First-principles data

Rb2ZnH4 (space group Pnma), Li on Zn's site by HSE06 -> (+/-) defect level above the top of the valence band 2.82 eV, (+/-) defect level below the bottom of the conduction band 2.38 eV
A-type lanthana, pair made of Ge at the La position and N at the O position by HSE06 -> (3+/2+) defect level above the top of the valence band 1.80 eV, (3+/2+) defect level below the bottom of the conduction band 3.51 eV, (2+/0) defect level above the top of the valence band 2.07 eV, (2+/0) defect level below the bottom of the conduction band 3.23 eV
monoclinic LuO$_6$Y$_3$ (space group #5), H interstitial defect by HSE06 -> (+/-) defect level above the top of the valence band 3.41 eV, (+/-) defect level below the bottom of the conduction band 2.19 eV
double perovskite strontium magnesium molybdate (space group #87), Mn at the Mg position by r²SCAN with HSE06 band edges -> (5+/4+) defect level above the top of the valence band 0.58 eV, (5+/4+) defect level below the bottom of the conduction band 2.96 eV, (4+/3+) defect level above the top of the valence band 0.81 eV, (4+/3+) defect level below the bottom of the conduction band 2.73 eV, (3+/2+) defect level above the top of the valence band 0.85 eV, (3+/2+) defect level below the bottom of the conduction band 2.69 eV
TaRuSb (space group F-43m), interstitial H by r²SCAN with HSE06 band edges -> (+/0) defect level above the top of the valence band 1.29 eV, (+/0) defect level below the bottom of the conduction band 0.01 eV
cubic As$_8$Ga$_7$In (space group #216), O at the As position, 16e site (0.13, 0.13, 0.13) by HSE06 -> (+/-) defect level above the top of the valence band 0.89 eV, (+/-) defect level below the bottom of the conduction band 0.16 eV
trigonal BaTa$_2$O$_6$ (barium metatantalate) (space group #162), Ta vacancy by r²SCAN with HSE06 band edges -> (3+/2+) defect level above the top of the valence band 0.25 eV, (3+/2+) defect level below the bottom of the conduction band 5.68 eV, (0/-) defect level above the top of the valence band 1.96 eV, (0/-) defect level below the bottom of the conduction band 3.97 eV, (-/2-) defect level above the top of the valence band 2.72 eV, (-/2-) defect level below the bottom of the conduction band 3.21 eV
orthorhombic Mg$_3$N$_4$W (space group #31), W-on-Mg antisite defect, 4b (0.25, 0.33, 0.5) by HSE06 -> (+/0) defect level above the top of the valence band 3.24 eV, (+/0) defect level below the bottom of the conduction band 1.58 eV, (0/-) defect level above the top of the valence band 4.17 eV, (0/-) defect level below the bottom of the conduction band 0.66 eV, (-/2-) defect level above the top of the valence band 4.28 eV, (-/2-) defect level below the bottom of the conduction band 0.55 eV